cubic ZnTe, oxygen substituting for tellurium, neutral, O relaxed off the site by GGA-PBEsol → distance from O to Zn (the 3 nearest Zn among the neighbors of O and of its starting site) 1.95 Å, stretching force constant between O and Zn (the 3 nearest Zn among the neighbors of O and of its starting site) 6.2 eV/Å², distance from O to Zn (the 4th nearest Zn among the neighbors of O and of its starting site) 3.65 Å, stretching force constant between O and Zn (the 4th nearest Zn among the neighbors of O and of its starting site) -0.4 eV/Å²